Calculated properties

When Cr2 Nb1 O8 Ti1 (Cmmm, no. 65) (on the lattice of TiRu2NbO8) is calculated with LDA, the DOS within ~0.4 eV of E_F is 0.318 states/eV per atom, the spin polarisation in the vicinity of the Fermi level is 98.16 % and the maximum spin magnetic moment on a single atom is 2.384 Bohr magnetons.

When nickel disilicide (Fm-3m, no. 225) is calculated with LDA, the lowest q = 0 optical phonon frequency ν_opt (minus sign if imaginary) is 314.3 cm⁻¹.

We ran GLLB-SC on an atomically thin sheet of indium monoselenide (-2% biaxial strain in its plane) and found that its calculated band gap E_g is 2.95 eV.

When Nb1 O5 V1 (Pm, no. 6) (-0.8% biaxial strain in the (001) plane) is calculated with PET-OMat-S+D3(BJ) (machine-learned potential), the E_strain is 1.460 meV/atom and the average in-plane stress (σ_xx + σ_yy)/2 (tensile > 0) is -2.309 GPa.

When Ir4 Sc1 Sr1 (F-43m, no. 216) (+1.5% biaxial strain in the (001) plane) is calculated with GGA-PBEsol, the average volume per atom is 17.7 Å3/atom.

When Al1 In1 N3 Sc1 (Imm2, no. 44) (-1.5% uniaxial strain along [100]) is calculated with GGA-PBEsol, the calculated band gap E_g is 1.74 eV.

We ran LDA on Co2 Ni1 Ru1 Si8 (Cmmm, no. 65) (at 10 GPa) and found that its DOS within ~0.4 eV of E_F is 0.303 states/eV per atom.

When Ge2SiN4 (P21/m) is calculated with HSE06@PBE, the calculated band gap E_g is 4.62 eV.

When ordered Mg0.25Zn0.75O (Cm, no. 8) is calculated with r²SCAN, the configurational energy (Cc ordering taken as zero) is -0.513 meV/atom.

When Co1 Fe1 Mn2 Ti2 V2 (P4mm, no. 99) (+2% uniaxial strain along [001]) is calculated with GGA-PBEsol, the DOS within ~0.2 eV of E_F is 0.636 states/eV per atom, the spin polarisation in the vicinity of the Fermi level is 29.53 %, the maximum spin magnetic moment on a single atom is 0.578 Bohr magnetons, the E_strain is 4.465 meV/atom and the uniaxial stress (+ tensile, − compressive) is 6.118 GPa.

We ran HSE06 on rocksalt germanium telluride and found that its calculated band gap E_g is 0.26 eV. As measured, GeTe (amorphous) has an optical gap of 0.7 eV (298 K, Tauc gap).

We ran PET-OMat-S (machine-learned potential) on niobium phosphide (P63/mmc, no. 194) (started as wurtzite) and found that its relative energy E_rel (reference: I41md structure) is 431.4 meV/atom.

When As1 Ga1 P1 Tl1 (R3m, no. 160) is calculated with LDA, the average volume per atom is 24.7 Å3/atom.

We ran PET-OMAD-S (machine-learned potential) on ordered IrCl0.5Br2.5 (Amm2, no. 38) (remark: doubtful: it includes the strain energy of another functional's geometry) and found that its formation energy from the elements is -0.37 eV/atom.

We ran PET-OMat-S (machine-learned potential) on In1 Sm1 Sr2 (Fm-3m, no. 225) and found that its average volume per atom is 37.4 Å3/atom.

We ran rev-vdW-DF2 on PbVCO (P3m1) (on the lattice of PbSnCO) and found that its electronic DOS g(E_F) is 0.617 states/eV per atom and its mean Fermi speed is 2.380 10⁵ m/s.

When hexagonal NiSe (P63/mmc) is calculated with SevenNet-l3i5 (machine-learned potential), the formation energy from the elements is -0.24 eV/atom. Experimentally, NiSe (phase not stated) has a formation enthalpy of -74.9 kJ/mol, or -0.388 eV/atom (298 K).

When Hf3 S1 Se5 (R3, no. 146) (-1% biaxial strain in the (0001) plane) is calculated with HSE06@PBE, the calculated direct band gap is 2.053 eV.

We ran GGA-PBEsol on Co1 Fe1 Ni2 (Pmm2, no. 25) (+2.4% biaxial strain in the (100) plane, other dimensions held) and found that its DOS within ~0.4 eV of E_F is 0.871 states/eV per atom, its spin polarisation in the vicinity of the Fermi level is -53.09 %, its maximum spin magnetic moment on a single atom is 2.794 Bohr magnetons, its E_strain is 17.02 meV/atom and its average in-plane stress (σ_xx + σ_yy)/2 (tensile > 0) is 10.40 GPa.

We ran GGA-PBE on ordered Hg0.5Cd0.5Se0.5Te0.5 (Pmm2, no. 25) and found that its average volume per atom is 33.4 Å3/atom.

When Mo1 Pt4 Si6 Ta1 (Pm, no. 6) is calculated with GGA-PBE, the DOS within ~0.4 eV of E_F is 0.230 states/eV per atom.

When lead zirconate (P4mm, no. 99) (+3.6% biaxial strain in the (100) plane, other dimensions held) is calculated with SevenNet-0+D3(BJ) (machine-learned potential), the E_strain is 28.79 meV/atom and the average in-plane stress (σ_xx + σ_yy)/2 (tensile > 0) is 7.576 GPa.

We ran AM05 on In2GaAs3 (Cm) (Cm order) (remark: doubtful: it includes the strain energy of another functional's geometry) and found that its configurational energy (Imm2 ordering taken as zero) is 6.243 meV/atom.

When Co2 Fe5 (Fmmm, no. 69) is calculated with EAM (force field) (remark: without LO-TO splitting), the ω_max(Γ) is 312 cm⁻¹.